| Compound | Symmetry | Theory | Ratio of the largest to the intermediate principal plasma frequency |
|---|---|---|---|
| Y₉C₄OI₈ | #59 | r2SCAN+rVV10 | 2.3 |
| KNa₂NiGe₃ | #63 | r2SCAN+rVV10 | 7.2 |